Simulation summary

LaCuTeS(11-1) surface [P2_1/c], Te termination above Cu, from the bulk band edges; r²SCAN; IP 4.74 eV
copper iron tin selenide (Cu2FeSnSe4) [I-42m], (101) slab, Sn termination above Se, from the bulk band edges; r²SCAN; IP 4.53 eV
barium molybdenum oxide (Ba3Mo2O7) [I4/mmm], (001) slab, O termination above Ba, from the bulk band edges; r2SCAN+U; IP 1.88 eV
ordered Hg0.5Cd0.5S(01-18) surface [R3m], HgS (out of HgCdS2) termination above HgCdS2, from the bulk band edges; r2SCAN+rVV10; IP 6.09 eV
barium zirconium oxide (Ba4ZrO6) [R-3c], (01-12) slab, O termination above 2 Ba, from the bulk band edges; r²SCAN; IP 2.88 eV
LiGeTaO5(110) surface [C2/c], Ge termination above LiO2, from the bulk band edges; r²SCAN; IP 7.65 eV
lutetium tantalum oxide (LuTa3O9) [P2_1/m], (001) slab, 2 O termination above Lu, from the bulk band edges; HSE; IP 8.23 eV
Ge5Te4Se [C2/m], (31-2) surface, ending in Ge5Te4Se over Ge5Te4Se, from the bulk band edges; HSE; IP 4.16 eV
yttrium gallium fluoride (YGaF6) [Fm-3m], (100) slab, F termination above YGaF4, from the bulk band edges; r²SCAN; IP 10.68 eV
YBO2Se [Cmc21], (130) surface, ending in Se over O, from the bulk band edges; r²SCAN; IP 6.28 eV
C10H8CoN2S2(001) surface [C2/c], H (out of CHS) termination above H, C, CS (out of CHS) and C, from the bulk band edges; HSE; IP 5.75 eV
CuInSeS [Cc], (010) surface, ending in CuS over In, from the bulk band edges; HSE; IP 5.74 eV
Ag2SiS3(001) surface [P2_1/c], a half-occupied layer of Ag termination above 2 S, Ag, S, 2 Si, S, Ag, 2 S and 2 Ag, from the bulk band edges; r²SCAN; IP 5.64 eV
titanium tantalum oxide (TiTaO4) [I4_1md], (110) slab, 2 O termination above TiTa, from the bulk band edges; r2SCAN+U; IP 5.46 eV
ordered Mg0.5Zn0.5Se(100) surface [Pmn2_1], MgZnSe2 termination above MgZnSe2, from the bulk band edges; HSE; IP 6.54 eV
intermetallic RuIn3(111) surface [P4_2/mnm], In termination above 2 In, from the bulk band edges; r²SCAN; IP 4.40 eV
ordered Mg0.75Cd0.25S(110) surface [P-43m], MgCdS2 termination above Mg2S2, from the bulk band edges; HSE; IP 7.18 eV
Tl2MnF5·H2O(010) surface [Cmcm], O termination above 2 H, 2 F, 2 Tl and Mn2F6, from the bulk band edges; HSE; IP 7.60 eV
yttrium gallium sulfide (Y5GaS9) [P-1], (001) slab, S termination above S and Y, from the bulk band edges; HSE; IP 6.35 eV
titanium iron nickel antimonide (Ti2FeNiSb2) [R3m], (01-12) slab, 2 Sb termination above FeNi, from the bulk band edges; HSE; IP 5.12 eV
Ag2ZnSnS4 [I-42m], (101) surface, ending in S over Sn, from the bulk band edges; HSE; IP 6.48 eV
6H-Ba3Cr2WO9(11-20) surface [P6_3/mmc], 2 O termination above O, from the bulk band edges; r2SCAN+U; IP 5.27 eV
lanthanum manganese nitride (LaMnN2) [Pmmn], (001) slab, N termination above La, from the bulk band edges; HSE; IP 3.25 eV
bismuth scandium oxide (BiScO4) [Cmmm], (100) slab, O termination above BiScO2, from the bulk band edges; r²SCAN; IP 7.65 eV